Computed values

Calculations on Mg2CdSn2S5 (space group I4/mmm) with PET-OMat-S (machine-learned potential) yield an average volume per atom of 21.7 Å³/atom.
Calculations on Mn2AlSb (space group P21) (+2% uniaxial strain along [001], other dimensions held) with MACE-MPA-0 (machine-learned potential) yield an elastic strain energy of 2.660 meV atom⁻¹ and a uniaxial stress (tension positive) of 2.705 GPa.